DFT results

| compound | space group | functional | result |
|---|---|---|---|
| Mg3ZnTe4 | No. 215 | r2SCAN+rVV10 | minimum optical phonon frequency at q = 0 55 cm-1; highest zone-centre vibrational frequency including the LO shift 296 cm-1; mean infrared-active phonon frequency 210 cm-1 |
| La4Co2Sn5 | No. 12 | r2SCAN, with independent particles | extinction coefficient κ of the film at a wavelength of 365 nm 2.53; n_film(365 nm) 2.58 |